First-principles data

amorphous Al2O3 with 7.2 OH per nm², MoCl5 adsorbed on a full inhibitor layer of 1-octanethiol (bound by OctSH + OH* → C8H17S* + H2O; 4.5 per nm²), 1.11 nm² cell
functional: r2SCAN+rVV10
remark: not checked against measurements; one patch of a glass that a learned potential made; the slab has a lower form
molecular ΔE_ads (negative for binding): -0.52 eV

InGaZnO4 in the amorphous phase, O atom (bonded to 1 In, 2 Ga and 1 Zn; 3.88 Å from the defect) at interstitial H (charge +1; as a hydroxyl; nearest metals Ga at 2.5 Å, In at 2.7 Å, In at 2.8 Å, Ga at 3.1 Å and In at 3.1 Å)
functional: HSE06 on r2SCAN geometries
remark: such values missed their lab check; a learned potential made the glass
nuclear quadrupole coupling constant C_Q of ¹⁷O: 4.16 MHz

the reaction Al(Me-amd)I* → AlI* + Me-amd* on Al/Co-terminated CoAl(110), Me-amd: N,N'-dimethylacetamidinate
functional: RPBE//rev-vdW-DF2
remark: a bond is so stretched that an adsorbate may be little more than its pieces; the barrier may be far too high, as the path may not begin at the reactant's lowest pose
barrier height from the adsorbed reactant to the transition state: 1.39 eV

gas-phase reaction Sn(OiPr)2 → SnH(OiPr) + Me2CO
functional: transition-state theory on ωB97M(2)//PBE0-D3(BJ)
remark: not checked against measurements; the saddle lies below the separated products
log10 of the high-pressure-limit rate constant in s⁻¹ at 200 °C: 0.1
log10 of the high-pressure-limit rate constant in s⁻¹ at 300 °C: 2.4
log10 of the high-pressure-limit rate constant in s⁻¹ at 400 °C: 4.1

gaseous TiCl(NH2)3⁺, doublet, cation of: triamidochlorotitanium
functional: ωB97X-D3(BJ)
lowest integrated Hirshfeld spin density on an amido (NH2) ligand: 0.03
maximum Hirshfeld spin population (α − β) of one NH₂ fragment: 0.87

amorphous In2O3, O atom (bonded to 3 In; 3.08 Å from the defect) at an O vacancy holding one H (charge -1; as H on metal; the missing O was bonded to 3 In; nearest metals In at 1.4 Å, In at 1.9 Å, In at 2.3 Å, In at 3.1 Å and In at 3.8 Å)
functional: DFT (r2SCAN)
remark: such values missed their lab check; a learned potential made the glass; metals trap two of the electrons, and in HSE06 such forms are almost never as stable as charge +1
nuclear quadrupole coupling constant C_Q of ¹⁷O: 3.77 MHz
asymmetry parameter η of the electric field gradient tensor: 0.51

F interstitial in amorphous In-Ga-Zn-O (In:Ga:Zn = 10:1:1), fluoride site in the -1 state, F bound to 2 In (2.14, 2.17 Å), EF at the CB edge, ref. ½F2
functional: hybrid DFT (HSE06)
remark: a learned potential made the glass; not checked against measurements; one site in one model
E_f (q = -1): -2.44 eV

cubic Hf3N4 (space group I-43d)
functional: RPBE//rev-vdW-DF2
remark: not checked against measurements
free energy of formation at 200 °C from solid hafnium and N2 gas at 1 bar, with harmonic phonons: -1.042 eV per atom
free energy of formation at 300 °C from solid hafnium and N2 gas at 1 bar, with harmonic phonons: -0.988 eV per atom
free energy of formation at 400 °C from solid hafnium and N2 gas at 1 bar, with harmonic phonons: -0.935 eV per atom